formula & space group & system & theory & remark & result \\
\hline
Hf2 Ni1 Si4 Zr1 & No. 6 & uniaxial [010] strain of -1% & MACE-MPA-0 (machine-learned potential) & - & energy relative to the unstrained cell 0.760 meV/atom; uniaxial stress, positive in tension -1.510 GPa \\
K2NiF4-type Ba2ZrO4 & - & uniaxial [110] strain of -1.5% & RPBE & doubtful: it includes the strain energy of another functional's geometry & energy relative to the unstrained cell 3.651 meV/atom \\